{"compound": "gaseous Mo(PhEt)(CO)2", "system": "name: dicarbonyl(ethylbenzene)molybdenum", "method": "G0W0@ωB97X-D3(BJ)//ωB97X-D3(BJ)", "remark": "not checked against measurements", "binding energy of occupied level 19 (counted from the highest, with levels of like energy grouped) [eV]": 21.0, "binding energy of occupied level 20 (counted from the highest, with levels of like energy grouped) [eV]": 23.8, "binding energy of occupied level 21 (counted from the highest, with levels of like energy grouped) [eV]": 25.2, "binding energy of occupied level 22 (counted from the highest, with levels of like energy grouped) [eV]": 26.9, "binding energy of occupied level 23 (counted from the highest, with levels of like energy grouped) [eV]": 33.1}
{"compound": "gaseous Mo(NtBu)2", "system": "name: bis(tert-butylimido)molybdenum", "method": "G0W0@ωB97X-D3(BJ)//ωB97X-D3(BJ)", "remark": "not checked against measurements; a ground state's spin is unsure", "binding energy of occupied level 19 (counted from the highest, with levels of like energy grouped) [eV]": 22.4, "binding energy of occupied level 20 (counted from the highest, with levels of like energy grouped) [eV]": 26.3}